DFT results

Al₆NiTi in #12 (at 2.5 gigapascals) was studied in DFT (LDA), where its calculated energy band gap equals 0.0 eV. InNiY₂ in #11 was studied in DFT-PBEsol, where its ΔHf equals -0.4 eV atom⁻¹. Cu₃MnSe₂Te₂ in #35 was studied in DFT (r2SCAN), where its polycrystalline longitudinal sound velocity equals 2.719 km/s, its transverse elastic wave velocity in the polycrystal equals 1.606 km/s and its Debye temperature derived from elastic moduli equals 185.6 K. BiHfLaO₆ in #149 was studied in DFT (LDA), where its CBM effective mass equals 0.54 m_e.